First-principles data

At the DFT-PBEsol level, a v_Fe^{×} center in Fe3AlH [No. 221] (cell size N_atoms = 40) shows an avg. 1NN radial relaxation around the defect (+ outward, − inward) of -0.360 angstrom and a maximum host-atom displacement of 0.360 angstrom.